MgSnN2 (space group I-42d), (110) surface, 5.1 Å film; HSE06; VBM depth below vacuum 5.49 eV
Sc2Ir3Zn (space group P-3m1); BLYP; N(E) within ~0.2 eV of EF 0.341 states/eV per atom
MoNb2SnS8 (space group P3m1, No. 156); HSE12; largest local magnetic moment (spin contribution) 0.634 μB
Al2Si2P3Br3 (space group P31m, No. 157), 2D sheet, 1 monolayer; r2SCAN+D3(BJ) (remark: doubtful); VBM depth below vacuum 6.37 eV
CsVCl6 (space group C2/m), (010) surface, 10.3 Å film; HSE06; E_vac − E_CBM 6.05 eV
(11-20) PtIrTe6 surface (space group R-3, No. 148), 13.1 Å thick film; HSE06; N(E) within ~0.2 eV of EF 0.340 states/eV per atom
SnCu2Te3 (space group Cm, No. 8), Si dopant on a Cu site (Si_Cu), site fraction 1/10; HSE06; N(E) within ~0.4 eV of EF 0.176 states/eV per atom
CuYSi (space group P-6m2, No. 187), neutral Cu on the Y site (Cu_Y), simulation box of 36 atoms; HSE06; N(E) within ~0.4 eV of EF 0.435 states/eV per atom
Sn2GaNiAg2La3 (space group Amm2, No. 38); r²SCAN; enthalpy of formation -0.56 eV atom⁻¹
Ni4Ti2ZrGe4 (space group Imm2, No. 44); MACE-MPA-0 (machine-learned potential); compression modulus 154 GPa
ZnCd2S2Se (space group R3, No. 146), neutral vacancy on the Zn sublattice (V_Zn) (next to 4 S), 48-atom supercell, elemental reference states; r2SCAN+rVV10+SOC (remark: doubtful: it includes the strain energy of another functional's geometry); defect formation enthalpy ΔHf 4.29 eV
GaLa2Ag3O6 (space group C2/m, No. 12); SevenNet-0 (machine-learned potential); mean atomic volume 17.1 Å^3/atom
TaZr2S6, neutral Ta on the Zr site (Ta_Zr) in a sheet, simulation box of 27 atoms; r²SCAN (remark: doubtful: the cells may differ in a second way, such as a distortion that only some of them made, so their differences needn't come from the stated change); N(E) within ~0.4 eV of EF 0.276 states/eV per atom
(010) Sn2AgSe3 surface (space group Immm, No. 71), 5.7 Å thick film; r²SCAN (remark: doubtful); N(E) within ~0.2 eV of EF 0.416 states/eV per atom
calcium metavanadate (space group C2/m, No. 12), Cr dopant on a vanadium site (Cr_V), site fraction 1/6; r2SCAN0 (remark: doubtful); calculated largest energy gap near the Fermi level 4.428 eV
zirconium ruthenium phosphide (space group P31m, No. 157), neutral vacancy on the Zr sublattice (V_Zr), 27-atom supercell, elemental reference states; r²SCAN; defect formation enthalpy ΔHf 2.97 eV